[r2SCAN meta-GGA] tetragonal Co₄PtNi₄ (No. 139), (110) slab, 5.3 Å thick film: work function = 4.6 eV
[PET-OMAD-S (machine-learned potential)] hexagonal ZrCo₃Si₂ (No. 191), Ga replacing Si, 1 of 12 replaced: substitution energy = 1.3 eV
[r2SCAN meta-GGA] Ti3NbAl6Pt6 (Pmm2): formation energy = -0.8 eV per atom
[DFT (PBEsol)] tetragonal Ta₁₂Os₃Ru (No. 139): reflectance at 589 nm = 52.67 %, refractive index at 589 nm = 3.277, extinction coefficient at 589 nm = 3.066, refractive index at 193 nm = 1.560, extinction coefficient at 193 nm = 2.954
[HISS] RbKAuSb (Ama2): theoretical widest gap near the Fermi level = 1.659 eV, theoretical gap between filled and empty levels = 1.659 eV
[HSE06 hybrid DFT] MgTiNb2O8 (C2), neutral Nb vacancy (4-fold site), 24-atom cell: theoretical widest gap near the Fermi level = 1.700 eV, theoretical gap between filled and empty levels = 0.314 eV, net spin moment of the cell = 5 μB, largest spin moment on one atom = 1.221 μB
[DFT (PBEsol)] tetragonal CaMgW₂O₈ (No. 82) (remark: doubtful: the cell is unstable against strain in DFT): bulk modulus = 90 GPa
[mBEEF] orthorhombic Ga₄P₃As (No. 17), neutral Ga-site vacancy (next to 2 As and 2 P), relative to the pure elements, supercell of 32 atoms (remark: doubtful: it includes the strain energy of another functional's geometry): formation energy = 4.1 eV
[r2SCAN meta-GGA] In₃SeF₇, Br replacing F (site 1 of 3) in a sheet, 1 of 21 replaced: substitution energy = 1.7 eV
[DFT-LDA] MnSi2 (I4/mmm), (001) surface, 3.7 Å film: net magnetic moment = 0.8 μB per atom
[r2SCAN meta-GGA] orthorhombic Cd₆SSe₂Te₃ (No. 25), neutral S self-interstitial, relative to the pure elements, supercell of 24 atoms: formation energy = 0.8 eV
[MS-B86bl] rhombohedral RbNaLiAsCl₆ (No. 146) (remark: doubtful): hole mass (harmonic mean over directions) = 6.399 m_e
[HSE12s] rhombohedral LaRh₆Se₈ (No. 148), neutral Se-site vacancy (3-fold site), 30-atom supercell: density of states within about 0.4 eV of the Fermi level = 0.297 states/eV per atom
[HISS] tetragonal Ti₄TaAl₅ (No. 123), (110) slab, 5.9 Å thick film (remark: doubtful: it includes the strain energy of another functional's geometry): surface energy = 2.1 J/m²
[PET-OMAD-S (machine-learned potential)] cubic Cs₃RbPb₄Br₁₂ (No. 229): volume = 40 Å³ per atom
[r2SCAN meta-GGA] cubic Ta₃Al₂C (No. 213): formation energy = -0.5 eV per atom
[HSE06 hybrid DFT] monoclinic Cs₂PbBr₄ (No. 12), (100) slab, 6.2 Å thick film: ionization potential = 5.6 eV
[r²SCAN+rVV10] tetragonal NaAlI₄ (No. 82), (100) slab, 17.8 Å thick film (remark: doubtful: it includes the strain energy of another functional's geometry): surface energy = 0.1 J/m²
[r²SCAN+rVV10] CaTlSCl (R3m), sheet, 2 layers (remark: doubtful): ionization potential = 7.2 eV
[HSE06 hybrid DFT] triclinic In₃Ga₂P₄Sb (No. 1), neutral Ga on the In site (site 1 of 3), 40-atom supercell: theoretical widest gap near the Fermi level = 1.017 eV, theoretical gap between filled and empty levels = 1.017 eV
[r2SCAN meta-GGA] tetragonal Ti₄AgZn (No. 123), (110) slab, 6.2 Å thick film: mean distance to the nearest neighbour = 2.697 Å, distance between the film's outermost nuclei = 4.710 Å, shortest distance between two atoms = 2.602 Å
[HSE06 hybrid DFT] monoclinic La₂ScAlO₆ (No. 14), Lu replacing Sc, 1 of 4 replaced: theoretical widest gap near the Fermi level = 5.964 eV, theoretical gap between filled and empty levels = 5.964 eV
[HSE06 hybrid DFT] GaO, (110) film, about 9 Å thick, with In for the outermost Ga (remark: doubtful: this k-mesh is coarse for a metal): work function = 4.8 eV
[HSE06 hybrid DFT] cubic CaAgRhH₆ (No. 216), Na replacing Ca, 1 of 8 replaced: theoretical widest gap near the Fermi level = 3.199 eV, theoretical gap between filled and empty levels = 0.000 eV, largest spin moment on one atom = 0.053 μB
[RPA@PBEsol] HfV3 (Fm-3m) (remark: doubtful: it includes the strain energy of another functional's geometry): energy of mixing from V and Hf in the Im-3m structure = 75.78 meV/atom
[r2SCAN meta-GGA] trigonal CaZnO₂ (No. 152): hole mass (harmonic mean over directions) = 3.558 m_e
[r2SCAN meta-GGA] monoclinic Ba₄SbBr₅ (No. 12), Te replacing Br (3-fold site), 1 of 15 replaced: lattice constant a = 19.73 Å, lattice constant b = 4.927 Å, lattice constant c = 8.694 Å, mean distance from the doped site to its 3 nearest neighbours = 3.350 Å, change in volume per atom = -0.626 %
[r2SCAN meta-GGA] GaSb, Rh replacing Ga, 1 of 16 replaced (remark: doubtful): net spin moment of the cell = 2 μB, largest spin moment on one atom = 0.735 μB
[HISS] hexagonal TiWMo₂Co₁₂ (No. 187), vanadium replacing Mo, 1 of 6 replaced: density of states within about 0.4 eV of the Fermi level = 0.322 states/eV per atom
[r2SCAN meta-GGA] orthorhombic LaIr₂SnGe (No. 67), Pt replacing Ir (5-fold site), 1 of 12 replaced: density of states within about 0.4 eV of the Fermi level = 0.508 states/eV per atom
[r²SCAN+D4] rhombohedral Ga₇P₃As₄ (No. 160), neutral Ga-site vacancy (site 5 of 7), 42-atom supercell (remark: doubtful: the moment doesn't fit the electron count, so bands are partly filled on this k-mesh): net spin moment of the cell = 1.875 μB, largest spin moment on one atom = 0.370 μB
[r²SCAN+rVV10] monoclinic BaSrRu₂Te₂O₁₂ (No. 5) (remark: doubtful): mean electron effective mass = 3.39 electron masses